Computed values

Task: estimate the HISS result for a Se vacancy with added F near the interface of amorphous HfO2 on monolayer WSe2 (1.6 Å into the monolayer WSe2 from interface 1) (remark: one site in one model; not checked against measurements).
Answer: binding energy Eb referenced to an isolated F atom, positive for a bound state, with the defect charge unchanged at 0 4.15 eV and binding energy (positive if bound) relative to a free F atom (Fermi level at the VBM of monolayer WSe2) 4.88 eV

Task: estimate the HISS result for an O vacancy with added F near the interface of amorphous SiO2 on amorphous InGaZnO4 (model 2) (3.2 Å into the amorphous InGaZnO4 from interface 1) (remark: one site in one model; a nearby site is lower; a lower state of another sort isn't counted; a lower structure may be missing; includes a wider rearrangement of the stack; not checked against measurements).
Answer: binding energy of F relative to a free F atom (positive if bound), Fermi level at the VBM of amorphous InGaZnO4 4.00 eV and binding energy Eb referenced to an isolated F atom, positive for a bound state, for the Fermi level at the middle of the amorphous InGaZnO4 band gap 5.77 eV

Q: What does HSE give for an O vacancy with added F near the interface of SiO2 on the polar faces of 4H-SiC (0.9 Å into the amorphous SiO2 from interface 1, the Si face, (0001), of 4H-SiC against SiO2) (remark: one site in one model; not checked against measurements)?
A: The binding energy Eb referenced to an isolated F atom, positive for a bound state, with the defect charge unchanged at +1 is 6.94 eV, the binding energy Eb referenced to an isolated F atom, positive for a bound state, with the defect charge unchanged at 0 is 3.92 eV, the F binding energy EB w.r.t. the free atom in the p-type limit (EF at the VBM of 4H-SiC, positive means bound) is 6.00 eV and the F binding energy Eb (free-atom reference, positive if bound, EF at 4H-SiC midgap) is 5.13 eV.

Q: What does r²SCAN give for N on O's site with added F near the interface of amorphous Al2O3 on amorphous InGaZnO4 (6.5 Å into the amorphous InGaZnO4 from interface 1) (remark: one site in one model; includes a wider rearrangement of the stack; an unsure charge correction; its depth differs with its charge; not checked against measurements)?
A: The binding energy of F relative to a free F atom (positive if bound), Fermi level at the VBM of amorphous InGaZnO4 is 4.88 eV and the binding energy Eb referenced to an isolated F atom, positive for a bound state, for the Fermi level at the middle of the amorphous InGaZnO4 band gap is 4.12 eV.

Q: What does r²SCAN give for oxygen vacancy with incorporated fluorine near the interface between amorphous HfO2 and the amorphous InGa3Zn2O8 beneath it (1.0 Å into the amorphous HfO2 from interface 1) (remark: one site in one model; includes a wider rearrangement of the stack; not checked against measurements)?
A: The binding energy Eb referenced to an isolated F atom, positive for a bound state, with the defect charge unchanged at +1 is 7.25 eV.